Compound & Space group & System & Method & Remark & Theoretical band gap [eV] & experiment \\
\hline
SbGaN$_2$ & P-3m1 & with the lattice vectors of AlGaN$_2$ & DFT-LDA & - & 0.0 & - \\
Mg2MnWO6 & #14 & alternating spin-up and spin-down (001) planes & GGA-PBEsol & doubtful: the gap is so narrow that the bands may be crossed or inverted & 0.0 & - \\
La$_4$Mg$_3$Ge & P4/mmm & - & HSE & - & 0.0 & - \\
Bi$_2$GeO$_5$ & Cmc2$_1$ & ε = -3.6% along [010], all other strain components zero & DFT-LDA & - & 2.4 & Bi2GeO5 (orthorhombic, Cmc21): optical gap = 3.35 eV (powder, nanostructure, from absorption edge near 370 nm, nanosheet microflowers, UV-vis diffuse reflectance) \\